Task: estimate the DFT-r2SCAN result for CaBi<sub>7</sub>Ti<sub>6</sub>O<sub>24</sub> (P1).
Answer: G 55.3 GPa, elastic modulus (E) 137 GPa, ν 0.24, density 7.44 g/cm3, bulk modulus (K) 84.7 GPa and universal elastic anisotropy (A<sub>U</sub>) 0.58